## AgCu4Pt2Ru (R-3m, No. 166)
DFT-r2SCAN results
N(E) within ~0.2 eV of EF: 0.495 states/eV per atom
spin polarisation in the vicinity of the Fermi level: -55.82 %
largest single-site spin moment (m_max): 1.724 μB